First-principles data

When GeSSe (P3m1) is calculated with RPBE+D3, the average volume per atom is 22.0 A^3/atom.
We ran MACE-MPA-0 (machine-learned potential) on HfTiZr<sub>2</sub>O<sub>8</sub> (C222) and found that its average volume per atom is 14.0 A^3/atom.